compound	symmetry	system	theory	remark	result
zhangpeishanite (BaFCl)	-	-	PET-MAD-S 1.6 (machine-learned potential)	-	lowest optical phonon at the zone centre (negative if imaginary) 80.61 cm⁻¹
rhombohedral Ca1 Cu4 P2	R-3m, No. 166	+0.5% equibiaxial strain in (0001)	hybrid DFT (HSE06)	without LO-TO splitting	highest zone-center phonon frequency 288 cm-1
hexagonal Mg3 O4 Zn1	P-6m2, No. 187	+1.5% equibiaxial strain in (0001)	DFT (r2SCAN)	-	lattice constant a 3.529 Å; lattice constant c 8.352 Å; density 3.730 g/cm³; mean distance to the nearest neighbour 2.037 Å; shortest distance from Mg to its first shell of neighbours 2.037 Å; longest distance from Mg to its first shell of neighbours 2.090 Å
tetragonal Al2 As1 In1 P2	I-4m2, No. 119	-	DFT-LDA	-	bulk modulus 78 GPa
monoclinic Al1 Br6 Rh1	C2, No. 5	in the unit cell of RhAlCl6	DD-RSH-CAM	-	computed smallest direct gap 3.801 eV
monoclinic Cd2 Pb2 S3 Se1	C2, No. 5	-	DFT-LDA	-	lowest optical phonon at the zone centre (negative if imaginary) 61.82 cm⁻¹
tetragonal Mo1 N1 Zr1	P4/nmm, No. 129	pressurized to 12 GPa	DFT (PBEsol)	-	volume 12.6 Å³/atom
KSnH	P21/m	-	hybrid DFT (HSE06)	-	lowest optical phonon at the zone centre (negative if imaginary) 72.38 cm⁻¹